a Si vacancy with added H near the interface of HfO2/SiO2 on Si0.75Ge0.25(001) strained to Si (3.1 Å into the Si0.75Ge0.25 from interface 1, the upper (001) face of Si0.75Ge0.25 against SiO2) was studied in HSE06 hybrid DFT (remark: one site in one model; shallow levels aren't counted), where its most stable defect charge state with the Fermi energy at the valence-band maximum of Si0.75Ge0.25 equals 0.00 e and its stable charge state at the CBM of Si0.75Ge0.25 equals -1 e. Within HISS, a Si vacancy with added 2 H near the interface of pseudomorphic Si0.75Ge0.25 on Si(001) (z = 3.4 Å into Si, with z = 0 at interface 1) (remark: one site in one model; shallow levels aren't counted) is found to have a most stable defect charge state with the Fermi energy at the valence-band maximum of Si0.75Ge0.25 of 1 e and a stable charge state at the CBM of Si0.75Ge0.25 of -1 e.